DFT results

trigonal ordered LiTaSe1.5S0.5 in P3m1, Cl at the Se position (Cl_{Se}) (site 3 of 3), 1 out of 12 by PET-OMAD-S (machine-learned potential) → substitution energy 0.65 eV
tetragonal V3B2 (101) in P4/mbm, d_slab = 9.2 Å by DFT (r2SCAN) → mean distance to the nearest neighbour 2.045 Å, distance between the film's outermost nuclei 8.587 Å, shortest distance between two atoms 1.744 Å
cubic BaCaZnIn in F-43m, neutral Ba on the Ca site (Ba_{Ca}), vs. pure elements, 32 atoms/cell by optB88-vdW (remark: doubtful: it includes the strain energy of another functional's geometry) → defect formation energy 0.15 eV
Hf2ZrS4Se2 in Cm, sheet, 1 layer by rVV10 → cleavage energy 0.37 J/m2
Ti8C5 in R-3m, Br substituting for C (site 2 of 3), 1 in 10 by PBEsol+DMFT → largest lasting moment of a d shell in the paramagnet 0.118 μB, largest instantaneous moment of a d shell 1.591 μB
hexagonal TiNbAlN in P-6m2, neutral Al vacancy (V_{Al}) (next to 6 Al and 6 Nb), 32-atom supercell by DFT (r2SCAN) → density of states within about 0.4 eV of the Fermi level 0.469 states/eV per atom
monoclinic Mo3Re2S10 in Cm, sheet, 1-layer by BEEF-vdW → ionization energy 4.77 eV
monoclinic BeV2O6 in C2 by hybrid DFT (HSE06) → energy of formation -2.44 eV/atom
fluorite-type NiSi2, Be at the Ni position (Be_{Ni}), 1 out of 8 by HSEsol → density of states within about 0.4 eV of the Fermi level 0.233 states/eV per atom
orthorhombic TiRu3P2 (010) in Pmc21, d_slab = 13.6 Å by vdW-DF3-opt2 → density of states within about 0.2 eV of the Fermi level 0.506 states/eV per atom
monoclinic IrSi (010) in P21/c, d_slab = 20.5 Å by r2SCAN+SOC (remark: doubtful: it includes the strain energy of another functional's geometry) → surface energy 2.19 J/m2
triclinic Ge6SSe4Te in P1, neutral Se on the Ge site (Se_{Ge}) (site 6 of 6), vs. pure elements, 24 atoms/cell by PET-MAD-S 1.6 (machine-learned potential) (remark: doubtful: this method may have relaxed the cell to another structure than the given one) → defect formation energy 1.17 eV
tetragonal TbAgTe2 in P-421m by PBEsol+SOC (remark: not the ground state) → largest spin moment on one atom 5.644 μB, largest orbital moment on one atom, in size 1.838 μB
monoclinic V2CdCl6 in C2/m, sheet, 1-layer by hybrid DFT (HSE06) (remark: not the ground state) → electron affinity 2.87 eV
ilmenite-type ZnGeO3 in R-3, (10-11) surface, 4.1 Å film by rigid-ion Morse (force field) → surface energy 1.22 J/m2
tetragonal Mg3VRh4 (110) in P4/mmm, d_slab = 10.8 Å by hybrid DFT (HSE06) → net moment 0.09 μB/atom
Sr2PdGa10 in I4/mmm, (101) surface, 4.3 Å film by r2SCAN+rVV10 → work function 3.93 eV
tetragonal HfTi2Ga2 (100) in P4/mbm, d_slab = 3.6 Å by HISS → work function 4.09 eV
tetragonal LaYAgZn in P4mm by DFT (r2SCAN) → energy of formation -0.33 eV/atom
Mg3Ga, (111) film, about 12 Å thick, with Al for the outermost Ga by HISS → work function 3.78 eV
orthorhombic YAlN2 (010) in Pna21, d_slab = 7.0 Å by DFT (LDA) → ionization energy 4.30 eV
V2MnMo in P4/mmm by DFT (PBEsol) → density of states within about 0.4 eV of the Fermi level 0.625 states/eV per atom, energy of mixing from VMo and VMn in the Pm-3m structure 54.68 meV/atom
monoclinic Au4Ag2LiCd2 in Cm by DFT (r2SCAN) → mean distance from Li to its 12 nearest neighbours 2.887 Å, mean distance from Cd to its 12 nearest neighbours 2.944 Å
tetragonal VCr7 (100) in I4/mmm, d_slab = 8.0 Å by DFT (PBEsol) → work function 4.92 eV